First-principles data

PBE0-D3(BJ) gives gaseous Lu(OH)3 an electric dipole moment of 0.01 D, a highest occupied molecular orbital (HOMO) energy of -7.91 eV, a calculated ΔE_HOMO-LUMO of 6.40 eV, a ZPE of 95.9 kJ/mol, a S°(298 K) of 355 J/(mol K) and a strongest IR band position (harmonic) of 232 1/cm.
ωB97X-D3(BJ) gives gaseous W(CH3O)Cl5 a dipole moment μ of 4.07 D.
PBE0-D3(BJ) predicts that gaseous La(nPr)3 has an electric dipole moment of 1.51 D, a highest occupied molecular orbital (HOMO) energy of -5.48 eV, a calculated ΔE_HOMO-LUMO of 4.70 eV, a ZPE of 714.2 kJ/mol, a S°(298 K) of 530 J/(mol K) and a strongest IR band position (harmonic) of 2620 1/cm.
ωB97M-V without VV10//ωB97X-D3(BJ) predicts that gaseous GeHBr3 (name: tribromogermane) has a μ of 1.17 D.
scalar-relativistic r²SCAN predicts that the isolated neutral Ga–Ir diatomic system (lowest electronic state located, positive if the negative end points away from Ir) has a dipole moment at a separation of 1.4 Å of -0.05 D, a dipole moment at a separation of 1.5 Å of -0.09 D, a dipole moment at a separation of 1.6 Å of -0.35 D, a dipole moment at a separation of 1.8 Å of -0.20 D, a dipole moment at a separation of 2 Å of 0.09 D and a dipole moment at a separation of 2.2 Å of 0.46 D.
ωB97M-V without VV10//ωB97X-D3(BJ) gives gaseous SiHCl2Br (name: bromodichlorosilane) a μ of 0.75 D and a mean static electronic polarizability ⟨α⟩ of 10.9 Å³.
scalar-relativistic r²SCAN gives the isolated neutral Pd–Ag diatomic system (lowest electronic state located, positive if the negative end points away from Ag) a dipole moment at a separation of 2.4 Å of 0.15 D.
PBE0-D3(BJ) gives gaseous ZrF3(OH) an electric dipole moment of 2.59 D, a highest occupied molecular orbital (HOMO) energy of -10.29 eV, a calculated ΔE_HOMO-LUMO of 9.57 eV, a ZPE of 47.8 kJ/mol, a S°(298 K) of 351 J/(mol K) and a strongest IR band position (harmonic) of 665 1/cm.
scalar-relativistic r²SCAN predicts that the isolated neutral S–V diatomic system (lowest electronic state located, positive if the negative end points away from V) has a dipole moment at a separation of 0.2 Å of -1.31 D, a dipole moment at a separation of 0.25 Å of -0.78 D, a dipole moment at a separation of 0.3 Å of 1.72 D, a dipole moment at a separation of 0.35 Å of 1.57 D, a dipole moment at a separation of 0.4 Å of 1.87 D and a dipole moment at a separation of 0.45 Å of 4.95 D.
rev-vdW-DF2 gives gaseous In2(NMe2)4(Me)2 (from the crystal with space group P21/c, 4 formula units per primitive cell, hypothetical packing copied from the Ga analogue, an ordered model of a disordered crystal) a dipole moment μ of 0.45 D, an average indium–nitrogen bond length of 2.197 angstrom and an average indium–carbon bond length of 2.170 angstrom.
PBE0-D3(BJ) gives gaseous PH2(hmds) (hmds: bis(trimethylsilyl)amido) an electric dipole moment of 1.15 D, a highest occupied molecular orbital (HOMO) energy of -6.88 eV, a calculated ΔE_HOMO-LUMO of 6.54 eV, a ZPE of 650.0 kJ/mol, a S°(298 K) of 549 J/(mol K) and a strongest IR band position (harmonic) of 938 1/cm.
ωB97M-V without VV10//ωB97X-D3(BJ) gives gaseous Ru(CO)3(NH3) (name: amminetricarbonylruthenium) a μ of 6.27 D.
scalar-relativistic r²SCAN gives the isolated neutral Ga–Bi diatomic system (lowest electronic state located, positive if the negative end points away from Bi) a dipole moment at a separation of 0.35 Å of -1.40 D, a dipole moment at a separation of 0.4 Å of -4.19 D, a dipole moment at a separation of 0.45 Å of -1.92 D, a dipole moment at a separation of 0.5 Å of -1.32 D, a dipole moment at a separation of 0.6 Å of 1.63 D and a dipole moment at a separation of 0.7 Å of 1.41 D.
ωB97M-V without VV10//ωB97X-D3(BJ) predicts that gaseous PbCl (name: lead monochloride) has a μ of 3.62 D.
PBE0-D3(BJ) predicts that gaseous Al(C2H5)2(CH3O) has a dipole moment μ of 0.98 D, a highest occupied molecular orbital energy of -6.98 eV, a calculated E_LUMO − E_HOMO of 6.58 eV, a zero-point energy of 449.2 kJ/mol and a S°(298 K) of 443 J/(mol K).
PBE0-D3(BJ) predicts that gaseous YPhCl2 has an electric dipole moment of 3.83 D, a highest occupied molecular orbital (HOMO) energy of -7.51 eV, a calculated ΔE_HOMO-LUMO of 5.30 eV, a ZPE of 239.1 kJ/mol, a S°(298 K) of 434 J/(mol K) and a strongest IR band position (harmonic) of 372 1/cm.